Calculated properties

Calculations on CaSiSe3 (space group C2/c) with r2SCAN+rVV10 yield an energy of formation of -1.16 eV per atom.
With vdW-DF3-opt2, we obtain for O3 Sb1 Tl1 (space group P-31c, trigonal) an energy of formation of -1.34 eV per atom.
Calculations on Li1 Ni2 Sn1 (space group Fm-3m, cubic) with r2SCAN+rVV10 yield an energy of formation of -0.23 eV per atom.
With GGA-PBE, we obtain for Mg2 Zn4 Zr3 (space group I4/mmm, tetragonal) an energy of formation of -0.21 eV per atom.